First-principles data

crystal; symmetry; case; lab value; functional; remark; result
CoNiSi4; P4/mmm; (101) surface, 9.3 Å film; -; PBE; -; "average nearest-neighbor distance 2.315 Å; film thickness (nucleus to nucleus) 7.709 Å; minimum nearest-neighbour distance 2.289 Å"
ordered Sn0.25Si0.75(010) slab; Fmm2; hydrogen-terminated film, 14.5 Å thick; -; optB88-vdW; -; calculated E_g^dir 0.756 eV
alpha-Ta2C; P-3m1; (10-10) surface, 5.4 Å film; -; LDA; -; DOS within ~0.2 eV of E_F 0.879 states/eV per atom
YCoNi4; Cmmm; -; -; revPBE; -; "DOS within ~0.4 eV of E_F 1.116 states/eV per atom; spin polarization P close to the Fermi level -48.29 %; maximum site-projected spin moment 1.452 Bohr magnetons"
ordered In0.5Ga0.5Se; -; nanosheet; -; PBE; -; "lattice parameter a 3.949 Å; cell parameter along the b axis 6.869 Å; average nearest-neighbor distance 2.550 Å; thickness between the outermost atoms 5.318 Å; mean nearest-neighbour (NN) distance of gallium for a coordination number of 4 2.521 Å"
cubic Laves phase SrRh2; -; neutral interstitial carbon atom (C_i), Sr-rich limit, 24-atom supercell; -; PBEsol; doubtful; E_f -0.22 eV
rock-salt HfN(001) slab; -; 6.7 Å thick layer; HfN (Fm-3m): work function 3.7 eV; PW91; -; vacuum work function 2.25 eV
Mg2ZrO4; Imma; neutral oxygen monovacancy (V_O) (next to 2 Mg and 2 Zr), 28-atom host supercell, chemical potentials taken from the elemental phases; -; r2SCAN; doubtful: it includes the strain energy of another functional's geometry; E_f 7.21 eV